r2SCAN run on interstitial C at the coincidence interface of Si-terminated NiSi2(111) with Si-terminated 3C-SiC(111), one solute atom per 1.13 nm², matched at 9:13 surface cells, rotated by 13.9°, SiC strained by 2.9% and 2.9% (remark: not checked against measurements; an idealized interface, with no sites tried inside the SiC; the conductor would break within itself first; includes a transfer of charge that parted faces wouldn't have) finished: free surface segregation energy, bulk NiSi₂ interstitial site → SiC fracture surface (negative when surface-bound) = -2.50 eV
transition-state theory on r²SCAN+rVV10 run on amorphous TiO₂ film surface with an areal OH density of 4.1/nm², tricarbonyl(trimethylenemethane)ruthenium adsorbed on a full inhibitor layer of butylphosphonic acid (bound by BuPO3H2 + OH* → PC4H10O3* + H2O; 3.4 per nm²), 1.46 nm² surface unit cell, gas-phase pressure of 10 Pa (remark: not checked against measurements; one patch of a glass that a learned potential made; with estimated vibrations) finished: log10 of the equilibrium fractional coverage by the intact molecule at 250 °C, ignoring reactions = -7.4
r²SCAN+rVV10 run on bulk self-diffusion of iridium (remark: the same calculation in r2SCAN missed its lab check) finished: vacancy formation energy of Ir = 1.86 eV, Ir self-interstitial atom formation energy = 9.79 eV
r²SCAN-D4//ωB97X-D3(BJ) run on the gas-phase dissociative electron attachment e⁻ + Ru(EtCp)Et(CO)2 → Ru(EtCp)(CO)2 + C2H5⁻ (remark: not checked against measurements) finished: thermochemical threshold at 0 K = 2.45 eV